Calculations on Sr2ZnIn (P4/mmm) with DFT (r2SCAN) yield a ρ × λ (worst axis) of 38.7 ×10⁻¹⁶ Ω m². With DFT (r2SCAN), we obtain for BaZn2AlSi (Imm2) a second-order elastic constant C11 of 113 GPa, a second-order elastic constant C12 of 33.4 GPa, a second-order elastic constant C13 of 42.7 GPa, a second-order elastic constant C22 of 95.9 GPa, a second-order elastic constant C23 of 37.9 GPa and a second-order elastic constant C33 of 98.4 GPa. Calculations on Hf4Ti3 (P6_3/m) with DFT (r2SCAN) yield an E_f of 0.04 eV atom⁻¹. Calculations on Sr5Pd2Sn (I4/mcm) with DFT (r2SCAN) yield a d ln μ/d ln V of the magnetic moment μ of -1.93 and an inverse volume compressibility of 31.3 GPa.